Computed values

compound  symmetry  case  functional  result
monoclinic Sr3Cu2In3  C2/m, no. 12  (1 0 0) face  RPBE  DFT-RPBE adsorption energy E_ads of N -0.01 eV
monoclinic Cu2SiS3  Cc  -  DFT (r2SCAN)  ΔHf -0.6 eV/atom